First-principles data

AlCo₄Fe₃ (space group R-3m) by r2SCAN meta-GGA -> formation energy from the elements -0.3 eV per atom
FeNiPt (space group Pnma) by r2SCAN meta-GGA -> formation energy from the elements -0.2 eV per atom
C₅Sn₂Ti₆ (space group P-3m1) by r2SCAN meta-GGA -> formation energy from the elements -0.8 eV per atom
C₄N₈O₁₂SeTeY₁₂ (space group P2₁/m) by r2SCAN meta-GGA -> formation energy from the elements -2.6 eV per atom
Cd3Zn7Al4Se15 (space group Cm) by r2SCAN meta-GGA -> formation energy from the elements -0.8 eV per atom
Zn32SiTe31 (space group P-4m2) by r2SCAN meta-GGA -> formation energy from the elements -0.5 eV per atom
HfO₅Y₂ (space group Cmcm) by r2SCAN meta-GGA -> formation energy from the elements -3.8 eV per atom
MoS₂Se₂W (space group Pmma) by r2SCAN+rVV10 -> formation energy from the elements -0.8 eV per atom
La₃NTe₃ (space group C2/m) by r2SCAN+rVV10 -> formation energy from the elements -1.9 eV per atom
Ag15Co15Pt2InSbO38 (space group P3) by r2SCAN+U+rVV10 -> formation energy from the elements -0.9 eV per atom
B₂O₁₁Si₄ (space group C2/m) by r2SCAN+rVV10 -> formation energy from the elements -2.8 eV per atom
C₈Hf₁₀PdS₄ (space group P2/m) by r2SCAN meta-GGA -> formation energy from the elements -1.2 eV per atom